BaBiHgNa (F4̄3m) by WC -> calculated direct band gap 0.732 eV
C₂₀H₁₀I₈O₄ (P1̄) by rVV10 (remark: doubtful) -> effective mass of electrons 2.57 m₀
AgCu₂Ru (P2/m) by DFT-PBEsol -> mean atomic volume 13.4 Å³/atom
CdP₂Sn (P4̄m2) by r2SCAN0 -> optical absorption threshold at 10 per micron 2.431 eV, reflectance at 589 nm 28.95 %, refractive index at 589 nm 3.303, k (589 nm) 0.280, refractive index at 193 nm 2.140, k (193 nm) 2.539 [expt.: CdP2Sn (chalcopyrite, I-42d): refractive index = 3.1 (at 1600 nm)]
B₄Fe₃Mn (C2/m) by MACE-MPA-0 (machine-learned potential) -> polycrystalline transverse sound velocity 4.987 km/s, Debye temperature from elastic constants 825.2 K
PtCo3 (Pm-3m), -1.6% biaxial strain in the (110) plane by DFT-PBEsol (remark: doubtful) -> MAE (positive for easy axis) 0.080 meV atom⁻¹, MCA energy density (+ easy axis, − easy plane) 1.120 MJ/m³ [expt.: unstrained PtCo3 (hcp, P63/mmc): magnetic anisotropy constant = 2 MJ/m³ (uniaxial Ku, rounded to one digit)]
NpRh2Ge2 (I4/mmm), +1.5% biaxial strain in the (110) plane, other dimensions held by AM05 -> electronic DOS in a window of about ±0.2 eV centered on the Fermi energy 2.152 states/eV per atom, spin polarisation near the Fermi level 79.28 %, maximum local spin moment 3.771 Bohr magnetons
FeNi₃Pd (Cmcm) by SOGGA -> net magnetic moment μ 1.01 Bohr magnetons per atom
Mg₅Sr (P6/mmm) by SevenNet-l3i5 (machine-learned potential) (remark: without LO-TO splitting) -> highest-frequency Γ mode without LO–TO splitting 235 cm⁻¹
C2H7N3S2 (P-1) by r2SCAN+D3(BJ) -> E_f -0.03 eV per atom
F₃Sb (Ama2) by rev-vdW-DF2 -> median of the energy distribution of optical transitions 7.237 eV
Cu₂Sn₂Y (P4/nmm), +1% biaxial strain parallel to (001) by DFT-HSE06 -> calculated E_gap 0.00 eV